Compound  Symmetry  Functional  Result
FeCaSrBaO6  F-43m  r2SCAN+U  C_abs/V of a small sphere in water (400–700 nm) 8.6 μm²/μm³; C_abs/V of a small sphere in water (700–1350 nm) 3.2 μm²/μm³
MgV2O10P2  C2/m  r2SCAN+U  hydrostatic pressure coefficient of the energy gap -6.9 meV/GPa; calculated band gap volume deformation potential 0.39 eV; calculated dE_g^dir/d ln V 0.27 eV; relative change in magnetic moment per unit volumetric strain, (dM/M)/(dV/V) 0.17; bulk modulus (K) 55.9 GPa
BaCoRuGe2  I-4m2  r2SCAN  Co quadrupolar coupling constant C_Q (absolute value) 8.47 MHz; highest-frequency Co NQR line 1.80 MHz; principal EFG component V_zz at the Ru site 3.07 ×10²¹ V/m²; electric field gradient asymmetry η at the ruthenium nucleus 0.09; Ru quadrupolar coupling constant C_Q (absolute value) 34.2 MHz; highest-frequency Ru NQR line 10.2 MHz
MoV2TiO6  R3  r2SCAN+U  largest on-site spin moment (sphere-integrated) 2.02 μ_B